When a pseudomorphic Au film on Pt(110) is calculated with r²SCAN+rVV10 (remark: this method missed its lab check on wetting; the program warned about an electronic state; the slab's magnetism may be an artefact), the formation energy per atom of monolayer 3 relative to the unstrained bulk metal is -0.05 eV and the energy per atom to bury the first monolayer beneath the top substrate layer is 0.66 eV. We ran r²SCAN+rVV10 on an isolated Li atom on suspended defect-free single-layer 2H-MoS2, strained 4% biaxially in tension (remark: not checked against measurements; assumes that the spin changes freely) and found that its penetration barrier through the sheet from the landing site is 3.43 eV. We ran RPBE on rescaled r²SCAN geometries on I trapped at a vacancy of Cu in CuAl2 (space group I4/mcm) (I next to 3 Cu and 10 Al, one Al atom moved from its own site to a site of Cu, including the vacancy's formation, I taken from I2 gas, removed Cu referred to the pure element) (remark: not checked against measurements) and found that its heat of solution without zero-point correction is 3.15 eV and its impurity solution energy after r2SCAN zero-point correction is 3.16 eV. We ran ωB97M-V/SMD//B3LYP-D4 with no outer waters on aqueous [Ga(C2H3N3)(OH)(H2O)4]²⁺ (octahedral, singlet, ligand bound by 1 ring N, protonated at ring N; ligand, in any protonation state: 1,2,3-triazole) and found that its Wiberg bond order between gallium and the coordinated ring nitrogen is 0.43, its bond order between gallium and coordinated OH⁻ from Wiberg analysis is 0.68, its lowest Ga–OH2 Wiberg bond index is 0.35 and its largest Ga–O(water) Wiberg bond index is 0.36. We ran r²SCAN on a Ga dangling bond (backed by three N) near the interface of SiO2 on the polar faces of Al0.25Ga0.75N (0.6 Å into the Al0.25Ga0.75N from interface 1, the metal face, (0001), of Al0.25Ga0.75N against SiO2, total charge +1, reaction: Ga-H + H on an anion → bare Ga + H2) (remark: one path at one site in one model; the reactants have a lower arrangement; not checked against measurements) and found that its barrier for the forward reaction is 0.29 eV and its ΔE = E_final − E_initial is 0.22 eV. We ran LC-ωPBE-D3(BJ)/SMD//B3LYP-D4 on the wet-etch step in which HF in water breaks the Si-O bond of the SiO2 cluster model Si(OH)3-OSiH3 (1 further explicit water, etchant at 1 mol/L, associative path) (remark: this method missed its lab check; the change with temperature is unreliable) and found that its log10 k (Eyring, per bond, k in s⁻¹, 80 °C, 1 M etchant) is 0.0. We ran RPBE-D3//r²SCAN+rVV10 on GaCl3 adsorbed on α-cristobalite SiO2(101) with 2.4 OSiMe3 and 2.4 OH per nm² (coverage 0.61 per nm², intact) (remark: not checked against measurements; distant slab atoms move, so it may depend on the cell's size; one of several forms of this termination; counts from the monomer, though the vapour can be largely dimers) and found that its adsorption energy (negative if bound) is -0.78 eV. When a Ge DB (back bonds: 2 Ge, 1 O) + H near the SiO2/Ge(001) interface (Ge side of interface 1, d = 0.6 Å) is calculated with HSE06 (remark: one site in one model; a lower structure may be missing; not checked against measurements), the passivation reaction energy referenced to molecular H2 (EF at Ge mid-gap, negative = exothermic) is -0.57 eV.